Calculated properties

RhAl (rhodium aluminide) [Pm-3m], solute Os atoms, element-rich limits at μ_i = μ_i(pure element) or where a vacancy formation energy reaches zero, other compounds neglected by PBEsol on r2SCAN geometries (remark: the same calculation in r2SCAN missed its lab check) -> equilibrium activation energy for diffusion by the Rh vacancy mechanism, relative to its most stable site (Rh-rich limit) 6.59 eV, activation energy for Rh-vacancy-mediated diffusion at equilibrium under Al-rich conditions, referenced to the most stable site 4.66 eV